DFT (PBEsol) run on Ti₆AlTlN₂ (space group #225) (remark: doubtful) finished: density of states within about 0.4 eV of the Fermi energy = 1.036 states/eV per atom
DFT (PBEsol) run on InAlO₃ (space group #8) finished: D_calc = 5.675 g/cc, average nearest-neighbor distance ⟨dNN⟩ = 1.898 angstrom, a-axis length = 12.04 angstrom, lattice constant b = 3.137 angstrom, c-axis length = 5.915 angstrom, angle between the a and c axes of the conventional cell = 96.02 deg
PBE+D3(BJ) run on ZrSeTe (space group P3m1), sheet, 5 layers finished: cleaving energy = 0.5 J m-2
DFT (LDA) run on AlTaO₄(100) surface (space group #12), 17.4 Å film finished: calculated energy gap = 3.6 eV
DFT (PBE) run on TiO2, (110) film, about 10 Å thick finished: E_vac − E_CBM = 6.0 eV
DFT (PBE) run on Ag2CuIn (space group P3m1), (11-20) surface, 6.0 Å film finished: WF = 4.3 eV
MACE-MPA-0 (machine-learned potential) run on Fe₃Co₂Ni (space group #65) (remark: doubtful: it relaxed to a cell whose proportions differ from the given one's by over 8%) finished: volume = 12 Å³/atom
vdW-DF2 run on WP2 (space group C2/m), (100) surface, 11.1 Å film finished: density of states within about 0.2 eV of the Fermi energy = 0.439 states/eV per atom